Calculated properties

According to r²SCAN+rVV10, a near-interface Si dangling bond backed by three N, Si3N4 on the polar faces of GaN (1.0 Å into the amorphous Si3N4 from interface 2, the N face, (000-1), of GaN against Si3N4, total charge 0, reaction: Si• + HF → Si-F + H) (remark: one path at one site in one model; the released atom ends up bonded, not free; the top is that of the reactants' approach, before the bond breaks; not checked against measurements) has an apparent reaction barrier measured from the isolated neutral dangling bond and gaseous HF of -0.24 eV.
At the DFT (r2SCAN) level, a Ga atom (bonded to 4 O; 3.63 Å from the defect) at an O vacancy (charge +2; the missing O was bonded to 4 Zn; nearest metals Zn at 2.2 Å, Zn at 2.5 Å, Zn at 2.6 Å, Ga at 3.3 Å and Ga at 3.6 Å) in amorphous 1:1:2 indium-gallium-zinc oxide (remark: not checked against measurements; a learned potential made the glass; without the cell's charged background, about 0.2 eV higher per unit of positive charge; with the core hole its sign may differ) shows an initial-state Ga 1s core-level binding energy shift relative to the Ga average in the defect-free film of -0.32 eV and an initial-state contribution to the Ga 1s binding energy shift, referenced to the same atom with no defect present of 0.07 eV.
At the ωB97M-V/SMD//B3LYP-D4 level, the intermediate in the aqueous oxidation of the Si-Ge bond of Si(GeH3)2(OH)-GeH3 (a cluster model of SiGe) by H2O2 with HF (3 further explicit waters, etchant at 1 mol/L, its parts already together, multistep oxidation; at this point: adduct) shows a Si-Ge Wiberg bond order (bond to the leaving group) of 0.96, a partial charge on the central Si from IAO population analysis of 0.56 e and an IAO-derived partial atomic charge on the Ge being displaced of 0.23 e.
At the hybrid DFT (HSE06) level, a P interstitial in ordered Mg0.125Zn0.875Se (space group F-43m, #216) (chemically ordered alloy, elemental reservoirs (Δμ_i = 0 for all species)) (remark: a lower state may be missing; the guest may have taken a host atom's site; not checked against measurements) shows an E_f(q = +3, E_F = E_VBM) of 1.42 eV.
According to ωB97M-V/SMD//B3LYP-D4, oxidation by aqueous ClO⁻ of the Ge–Ge bond in germanium modeled as a GeH(OH)2–GeH3 cluster (3 extra explicit H2O, [etchant] = 1 M, multistep oxidation pathway) (remark: this method missed its lab check; the change with temperature is unreliable; only the oxidant's O transfer was searched, and its Cl transfer may be much faster; ωB97M-V's barriers for Ge and SiGe are far above those from measured etch rates) has a Gibbs free energy of activation ΔG‡ at 80 °C for the greatest climb from the reactants or any previously reached minimum of 99.2 kJ mol⁻¹ and a per-bond log10 TST rate (rate in s⁻¹) for 1 M etchant at T = 80 °C of -1.8.
At the PBE0-D3(BJ)/SMD//B3LYP-D4 level, the aqueous cleavage of the Si-Si bond of Si(OH)3-SiH2BH3⁻ (a cluster model of boron-doped silicon) by OH⁻ (explicit solvation by 3 further H2O, 1 mol dm⁻³ etchant, by an associative mechanism) (remark: this method missed its lab check; continuum solvation is poor at so high a charge) shows a Gibbs free energy of activation ΔG‡ at 25 °C for the greatest climb from the reactants or any previously reached minimum of 84.5 kJ mol⁻¹ and a per-bond log10 TST rate (rate in s⁻¹) for 1 M etchant at T = 25 °C of -2.0.
At the r²SCAN-D4/SMD//B3LYP-D4 level, the attack of F⁻(aq) that cleaves the Sc–O linkage in Sc(OH)2(H2O)–OSi(OH)3 (a molecular model of scandium silicate) (1 M etchant, 3 extra explicit solvent waters, competing path to the lowest found, bond from metal to incoming group forms first) (remark: this method missed its lab check; the metal has fewer neighbors than in many solids, so may react far more easily than its film; the metal may hold too few waters; ωB97M-V's barriers on metals are below measured ones; forms with a further bridge, which can be much lower, were left out) shows a Gibbs free energy of activation ΔG‡ at 25 °C for the greatest climb from the reactants or any previously reached minimum of 42.4 kJ mol⁻¹.
At the DFT (r2SCAN) level, Cd diffusion via vacancies in RuTi (space group Pm-3m, #221) (substitutional on the Ru site, paired with V_Ru) (remark: this method missed its lab check; an upper bound) shows an activation energy of diffusion at a fixed vacancy concentration of 4.03 eV.
At the r²SCAN molecular dynamics level, the recoil ejection of H from the surface of Ge(111), with one H on each top Ge atom (kick along the outward normal to the H atom, which has 1 H-Ge bond to the surface and is outermost, 1.25 nm² cell at 0 K, one trajectory after a recoil of 3.255 eV) shows a normal kinetic energy of the H atom at 2.29 fs of 2.21 eV, a normal kinetic energy of the H atom at 5.38 fs of 0.95 eV, a normal kinetic energy of the H atom at 10.11 fs of 0.43 eV and a normal kinetic energy of the H atom at 15.75 fs of 0.23 eV.
At the r²SCAN with HSE06 band edges level, Cl on P's site in InAlP2 (space group P-4m2) (with the pure elements as reservoirs) (remark: not checked against measurements) shows a defect formation enthalpy with the Fermi energy at midgap of 0.66 eV and a favoured charge state with the Fermi energy at the middle of the band gap of 2 e.
At the ωB97X-D3(BJ) level, the gas-phase ligand exchange Ru(CH2CHCH2)2(cod) + AlCl3 → Ru(CH2CHCH2)(cod)Cl + Al(CH2CHCH2)Cl2 (cod: 1,5-cyclooctadiene) shows a relative entropy ΔS of the singlet TS in step 1 of 2 at 298 K and 1 bar (separated reactants as zero) of -171.1 J/(mol K) and a zero-point energy contribution to the transition-state enthalpy relative to the separated reactants (singlet pathway, step 1 of 2) of 0.8 kJ mol⁻¹.
At the DFT (r2SCAN) level, the fcc Ir Σ7(321)[-111] symmetric tilt GB with W solute (Ir-site substitution, solute areal density 1.21 nm⁻²) (remark: the solute's site lies off the boundary plane) shows a minimum W-Ir internuclear distance of 2.61 Å, a QTAIM (Bader) atomic charge of the W solute of 1.37 e and a change in grain boundary normal expansion with respect to the clean boundary of 0.01 Å.
According to r²SCAN on r²SCAN+rVV10 geometries, the reaction Hf-O + H2 → Hf-H + H-O of one molecule with one Hf-O bond in amorphous HfAl2O5 (at one 2.07 Å bond picked for a low product, with the attacked Hf bonded to 7 O, and the leaving O to 2 Al and 1 Hf at angles of 103° and 104° to the bond) (remark: barely checked against measurements; a learned potential made the glass; probably about 0.2 eV too low, to judge by coupled cluster on molecules; the search is unsure in glasses with a metal; the attacked bond doesn't fully break; a higher saddle may lie on the way) has a ΔE‡ (relative to the separated gas molecule and glass) of 1.71 eV and a reaction barrier measured from the molecule's most stable state beside the bond of 1.05 eV.
According to PBEsol on r²SCAN geometries, Mo on Os's site in OsAl (space group Pm-3m) (remark: not checked against measurements) has a defect formation energy of dissolved Mo, chemical potentials fixed by bulk Mo and bulk Os of 0.81 eV.
According to r²SCAN+rVV10, a Si atom (in H8NSi3; bonded to 3 H and N) of reacted trisilylamine (split into H8NSi3 (on Cu) and H (on Cu)) on adsorbate-free Cu(100) (areal coverage of 0.99 per square nanometer) (remark: other products may be lower) has a min. Si-H bond distance of 1.48 Å, a maximum bond distance r_max(Si–H) of 1.54 Å, a d(Si–N) of 1.75 Å and a height along the surface normal, measured from the adsorbate-free slab's topmost heavy atom of 2.7 Å.
At the r²SCAN+rVV10 on r²SCAN geometries level, the recoil ejection of HfF from the surface of (-111) facet of monoclinic HfO2, bare before replacement of O by 2 F at 1.5 nm⁻² (HfF kicked as a unit along the outward surface normal, shared ligands included, bound by 6 Hf-O and 1 F-Hf bonds, Hf 1.93 Å below the topmost atom, 1.31 nm² supercell, T = 0 K) (remark: not checked against measurements) shows an unrelaxed binding energy of HfF (cost of removal as a neutral unit, all atoms fixed) of 21.89 eV.
According to r²SCAN-D4//ωB97X-D3(BJ), the gas-phase dissociative ionization e⁻ + Hf(NH2)3(NMe2) → Hf(NH2)3 + NMe2⁺ (rearranged) + 2 e⁻ (remark: not checked against measurements) has a 0 K thermochemical limit for the reaction of 9.77 eV.
At the r²SCAN+rVV10 on r²SCAN geometries level, the recoil ejection of NH3 from the surface of initially clean TiN(100) with 16.8 H atoms added per nm² (center-of-mass impulse on NH3 along the outward normal, with its N atom 0.49 Å below the highest atom and 1 N-Ti bond to the substrate, cell area 0.71 nm², T = 0 K) (remark: not checked against measurements) shows an unrelaxed binding energy of NH3 (cost of removal as a neutral unit, all atoms fixed) of 1.70 eV.
According to r²SCAN+rVV10, Ta(NtBu)(NEt2)3 adsorbed on fluorinated β-Ga2O3(010), with 2.9 terminal F and 8.7 bridging F per nm² (molecular adsorption, coverage 0.49 nm⁻²) (remark: the surface is metastable, as it has a lower form) has a Bader net charge on the adsorbed molecule or its fragments of 0.54 e and a shift in the local vacuum level above the surface upon adsorption of -1.33 eV.
At the B3LYP-D4/C-PCM level, the intermediate in the aqueous cleavage of the B-O bond of B(OH)2-OSi(OH)3 (a cluster model of borosilicate glass) by HF2⁻ (no further explicit waters, etchant at 1 mol/L, associative path; at this point: adduct) shows a B–O distance to the leaving group of 1.449 Å, a boron–fluorine distance in the new bond of 1.434 Å and a new bond–leaving group bond angle of 110 °.
At the HSE06 on r²SCAN geometries level, an In atom (bonded to 6 O; 3.74 Å from the defect) at an O vacancy holding two H (charge +2; as one H on metal and a hydroxyl; the missing O was bonded to 2 Ga and 2 Zn; nearest metals Zn at 1.5 Å, Ga at 1.9 Å, Zn at 2.2 Å, Ga at 2.3 Å and Ga at 3.3 Å) in amorphous In-Ga-Zn oxide (In:Ga:Zn = 1:3:2) (remark: such values missed their lab check, which had only other elements; a learned potential made the glass; the sign means little, as η is near 1) shows an indium-115 quadrupolar coupling C_Q of -250 MHz.
According to LAK on r²SCAN geometries, an O atom (bonded to 1 In and 2 Ga at 1.81 to 2.13 Å) in amorphous In-Ga-Zn oxide (In:Ga:Zn = 1:2:1) (defect-free, quenched sample 5) (remark: such values missed their lab check; a learned potential made the glass) has an electric quadrupole coupling constant C_Q of the O-17 nucleus of 3.94 MHz.
According to rev-vdW-DF2, cyclo[CH(SiH3)CHCHCHCH] adsorbed on Si-terminated HfSi(210) (axes b < c < a) has a d_min(Si–Hf), adsorbate Si to surface Hf of 2.76 Å, a shortest bond from adsorbate Si to surface Si of 2.82 Å, a d_min(H–Hf), adsorbate H to surface Hf of 1.96 Å, a d_min(C–Hf), adsorbate C to surface Hf of 2.64 Å, a longest silicon-hydrogen bond length in the adsorbate of 1.66 Å and a r(Si–C) within the adsorbate of 1.98 Å.
According to DFT (r2SCAN), Cr on Ga's site in zinc-blende GaP (space group F-43m) (charge -1, 4 unpaired electrons) (remark: rough, as its electronic state depends on the k-points) has a shortest Cr–P interatomic distance of 2.37 Å, a spring constant for stretching between chromium and the closest phosphorus atom of 6.8 eV/Å², a Cr–P distance (2nd to 4th nearest P atoms) of 2.38 Å and a radial force constant k_r between Cr and each of the 2nd to 4th closest neighbouring P atoms of 6.3 eV/Å².